Formula, Symmetry, measured, Method, Remark, Result
CaNiZnGe2, I-4m2, -, "phonons alone in PBEsol, at 300 K", -, electron mean free path λ (300 K) 8.1 nm
RbNaNb2O6, Pm, -, DFT-r2SCAN, -, ρ 4.95 g/cm³
YZnIn6P8, F-43m, -, DFT-r2SCAN, -, average volume per atom 25.7 Å3/atom
Sr2TiSnO6, P21/c, -, DFT-r2SCAN, -, average volume per atom 12.6 Å3/atom
LiScSe2, P4/mmm, -, DFT-r2SCAN, -, ρ 4.34 g/cm³; energy of cohesion 4.38 eV/atom
TiNi2Ga2, I4/mmm, -, DFT-PBE, -, magnetic moment per atom 0.00 μ_B/atom
K2HfAs6O12, P21/c, -, DFT-r2SCAN, -, magnetic moment per atom 0.00 μ_B/atom
HgAlS2, C2/m, -, DD-RSH-CAM with spin-orbit coupling, -, offset of the lowest direct gap above the band gap calculated with DD-RSH-CAM 0.28 eV
KSrNbO4, P4/nmm, -, DFT-r2SCAN, -, average volume per atom 14.9 Å3/atom
Li3Ca4RhN4, Pm, -, DFT-r2SCAN, -, maximum local magnetic moment 0.45 μ_B; volume magnetization μ_0M 0.00 T; energy by which FM order is favored over the best competing order -28 meV per magnetic atom
CrB-type ThRu, -, -, DFT-r2SCAN, -, "hyperbolic bandwidth 0.00 eV; C* 1; L* 81; color coordinate a* 0.00; CIE b* 1; minimum principal-axis plasma energy ħω_p,min 2.63 eV"
Ca2CdAs2, Cmc21, -, r2SCAN+rVV10, -, ρ 4.54 g/cm³; formation energy ΔE_cp relative to the most competing phases -51 meV atom⁻¹; energy of cohesion 3.50 eV/atom
KNb3S6, P-3m1, -, DFT-r2SCAN, -, "ħω_p (largest principal component) 2.58 eV; Drude plasma frequency for E ∥ a 2.58 eV; ħω_p,b 2.58 eV; root mean square Fermi velocity 3.34 10⁵ m/s; bulk resistivity times mean free path, ρ_0λ 42.7 10⁻¹⁶ Ω m²; resistivity times electron mean free path along the axis where the product is smallest 28.6 10⁻¹⁶ Ω m²"
indium monobromide (InBr), Fm-3m, "InBr (orthorhombic, Cmcm): density = 4.96 g/cm³ (298 K)", r2SCAN+rVV10, -, ρ 4.60 g/cm³; formation energy ΔE_cp relative to the most competing phases 76 meV atom⁻¹; energy of cohesion 2.73 eV/atom
BaGe3Se6, P1, -, r2SCAN+rVV10, -, formation energy from the elements -0.71 eV/atom
cesium stannate (Cs2SnO3), Cmcm, -, DFT-r2SCAN, -, average volume per atom 21.4 Å3/atom
phosphorus(III) iodide (PI3), P63, -, r2SCAN+rVV10, -, average volume per atom 39.5 Å3/atom
LaNiSn, P-6m2, -, DFT-r2SCAN, -, formation energy from the elements -0.60 eV/atom
vanadium dioxide fluoride (VO2F), Cc, -, DFT-r2SCAN, -, ρ 3.47 g/cm³; energy of cohesion 5.45 eV/atom
Mg5SnSb2, R-3m, -, r2SCAN+rVV10, -, magnetic moment per atom 0.00 μ_B/atom
Sr2SnS4, Ama2, Sr2SnS4 (orthorhombic): density = 3.66 g/cm³ (calculated from larger X-ray cell), r2SCAN+rVV10, -, ρ 3.75 g/cm³; formation energy ΔE_cp relative to the most competing phases 20 meV atom⁻¹; energy of cohesion 4.46 eV/atom
zinc cadmium selenocyanate (CdZn(SeCN)4), I-4, -, "r2SCAN, of the electrons alone, at long wavelengths", -, refractive index 1.848; linear birefringence 0.073
Zn3O2(OH)2, P-3m1, -, DFT-HSE06, -, calculated bandgap energy 0.43 eV
YAlN2, P3m1, -, r2SCAN+rVV10, -, average volume per atom 13.0 Å3/atom
GaGeSe, R-3m, -, r2SCAN+rVV10, -, magnetic moment per atom 0.00 μ_B/atom
BeGa2Te4, I-4, -, DFT-r2SCAN, -, "electronic relative permittivity ε_el provided to AMSET 9.0; electron deformation potential 0.6 eV; peak n-type ZT at room temperature with an assumed lattice thermal conductivity 0.37; electron drift mobility along the second-best axis at room temperature from AMSET 186 cm2/V·s; relative contribution of polar optical phonons to electron scattering in the pure crystal at room temperature 99 %; electron conductivity σ_n at room temperature (10¹⁹ electrons/cm³, AMSET) 215 S/cm"
Na2BeSnS4, I-42m, -, "at 0 K, r2SCAN", -, max. clamped EO coefficient r_ij 3.94 pm/V; largest product of refractive index cubed and clamped Pockels coefficient 43.4 pm/V; max. n³r^S/ε (ε parallel to the field) 3.67 pm/V
BaCu4As2, R-3m, -, DFT-r2SCAN, -, "hyperbolic bandwidth 0.00 eV; C* 5; L* 74; color coordinate a* 1; CIE b* 5; minimum principal-axis plasma energy ħω_p,min 2.64 eV"
Li2Ba2MoO6, R-3m, -, DFT-r2SCAN, -, ⁷Li NQR frequency 0.287 MHz; quadrupole coupling constant C_Q of ⁷Li 0.573 MHz
scandium sesquitelluride (Sc2Te3), Immm, -, r2SCAN+rVV10, -, total (electronic + ionic) dielectric constant 23.4
HoRh3O6, C2/m, -, DFT-r2SCAN, -, formation energy from the elements -1.62 eV/atom
lead hexacyanoferrate(II) (Pb2Fe(CN)6), P-3, -, r2SCAN+rVV10, without LO-TO splitting, top zone-centre optical mode 2166 cm-1